Computed values

| Crystal | Symmetry | Method | Energy of formation [eV per atom] |
|---|---|---|---|
| Li$_{4}$TeO$_{5}$ | P$\bar{1}$, #2 | r2SCAN meta-GGA | -1.91 |
| InZnAgTe$_{3}$ | I$\bar{4}$2d, #122 | r2SCAN+rVV10 | -0.38 |